When N on O's site in amorphous InGaZnO4 of low density (5.24 g/cm³) (at an O site originally bonded to Zn at 2.02 Å, Zn at 2.04 Å, In at 2.22 Å, In at 2.23 Å) is calculated with hybrid DFT (HSE06) (remark: a learned potential made the glass; not checked against measurements, and a related check on crystals missed; a single hole may be bound too weakly; one site in one model), the (0/-1) thermodynamic transition level below the conduction band edge is 1.28 eV and the (0/-1) thermodynamic transition level above the valence band edge is 1.38 eV.